N12 predicts that HfCoGe (Pnma) has an average DOS within approximately ±0.4 eV of the Fermi level of 0.719 states/eV per atom.

DFT (r2SCAN) gives orthorhombic NbLa₄Se₂S (No. 69) (cell parameters taken from La₄SbSe₂S) an average DOS within approximately ±0.4 eV of the Fermi level of 0.980 states/eV per atom.

r2SCAN+rVV10 gives IrGa4Al (I4/mcm) (-3.6% biaxial strain in the (001) plane, other dimensions held) (remark: doubtful: the average over energy may be far from the value at the Fermi level itself, and can even change the other way) an average DOS within approximately ±0.4 eV of the Fermi level of 0.344 states/eV per atom.

DFT (r2SCAN) predicts that NiAgSn6 (R-3) has an average DOS within approximately ±0.4 eV of the Fermi level of 0.400 states/eV per atom.

DFT (r2SCAN) gives triclinic VTi₂Te₄ (No. 2) (+0.8% isotropic strain within the (001) plane) an average DOS within approximately ±0.4 eV of the Fermi level of 0.423 states/eV per atom, a DOS spin polarization near E_F of 73.50 % and a maximum local spin moment of 2.528 μ_B.

DFT (PBEsol) predicts that monoclinic Pd₇Mn₃ (No. 12) (alternating spin-up and spin-down (010) planes) has an average DOS within approximately ±0.4 eV of the Fermi level of 0.770 states/eV per atom and a maximum local spin moment of 3.834 μ_B.

DFT (LDA) gives tetragonal RuMnCaSi₂ (No. 119) (uud spin arrangement) an average DOS within approximately ±0.4 eV of the Fermi level of 0.742 states/eV per atom, a DOS spin polarization near E_F of -6.09 %, a maximum local spin moment of 1.947 μ_B and an energy relative to the ferromagnetically initialized state of 103.6 meV per Mn atom.

DFT (PBEsol) gives tetragonal Ga₂ZnY₃ (No. 139) (I4/mmm ordered phase, 67% dissimilar pairs) an average DOS within approximately ±0.4 eV of the Fermi level of 0.575 states/eV per atom and a ΔE relative to the P4/mmm configuration of -8.399 meV per atom.

r2SCAN+D3(BJ) gives trigonal PtTiSnSe₆ (No. 162) an average DOS within approximately ±0.4 eV of the Fermi level of 0.207 states/eV per atom and a ΔE relative to the P312 configuration of -45.29 meV per atom.

DFT (PBEsol) gives Fe3Co6Ni2Pd4 (P1) an average DOS within approximately ±0.4 eV of the Fermi level of 1.200 states/eV per atom, a DOS spin polarization near E_F of -60.67 %, a maximum local spin moment of 2.629 μ_B and a relative energy vs. the Cm ordering with 67% heteroatomic pairs of -0.436 meV per atom.

DFT (r2SCAN) gives CrAgNi2 (F222) an average DOS within approximately ±0.4 eV of the Fermi level of 0.907 states/eV per atom and a maximum local spin moment of 3.377 μ_B.

LAK gives monoclinic NiSi (No. 5) an average DOS within approximately ±0.4 eV of the Fermi level of 0.360 states/eV per atom.

r2SCAN+D3(BJ) predicts that rhombohedral Ru₂TaZrBa₄O₁₂ (No. 166) (-0.5% isotropic strain within the (0001) plane) has an average DOS within approximately ±0.4 eV of the Fermi level of 0.226 states/eV per atom, a DOS spin polarization near E_F of -99.00 % and a maximum local spin moment of 0.947 μ_B.

DFT (LDA) predicts that tetragonal RhW₂Ti₃ (No. 139) (I4/mmm ordered phase, 67% dissimilar pairs) has an average DOS within approximately ±0.4 eV of the Fermi level of 0.931 states/eV per atom.

PBEsol+SOC gives orthorhombic TiUCsTe₅ (No. 51) (+2.4% isotropic strain within the (001) plane) an average DOS within approximately ±0.4 eV of the Fermi level of 0.866 states/eV per atom, a maximum local spin moment of 1.444 μ_B and a highest atom-resolved orbital moment m_L in absolute value of 2.045 μ_B.

TASK gives Y2NiPdAs2 (Pmc21) (+1.6% uniaxial strain along [010]) an average DOS within approximately ±0.4 eV of the Fermi level of 0.280 states/eV per atom.